Computed values

Compound	Case	Theory	Remark	Result
bare W(110)	P atom (in C4H10O2P; bonded to 2 O and C, and to W of the surface) of reacted BuPO3H2 (split into C4H10O2P (on W) and OH (on W)), coverage 0.67 per nm²	r²SCAN+rVV10	other products may be lower	shortest P-O bond distance 1.58 Å; longest P–O bond 1.70 Å; d_P-C 1.82 Å; distance from adsorbate P to the bonded surface W atom 2.39 Å; height relative to the topmost heavy atom of the surface before adsorption 2.2 Å
am-HfO₂ with a surface OH concentration of 6.7 per nm²	P atom (in C4H10O3P; bonded to 3 O and C) of reacted BuPO3H2 (split into C4H10O3P (on Hf) and H (on O)), areal coverage of 0.42 per square nanometer	r²SCAN+rVV10	one small patch, and a learned potential made the glass; other products may be lower	shortest P-O bond distance 1.52 Å; longest P–O bond 1.56 Å; d_P-C 1.79 Å; height relative to the topmost heavy atom of the surface before adsorption 0.1 Å